am-InGaZnO₄, O atom (bonded to 2 In and 1 Ga; 2.82 Å from the defect) at interstitial H (charge -1; as H on metal; nearest metals Ga at 1.6 Å, Zn at 2.9 Å, Ga at 3.2 Å, In at 3.2 Å and Ga at 3.3 Å) by LAK on r²SCAN geometries (remark: such values missed their lab check; a learned potential made the glass; usually not the lowest form at this charge) -> ¹⁷O NMR quadrupolar coupling parameter C_Q 3.42 MHz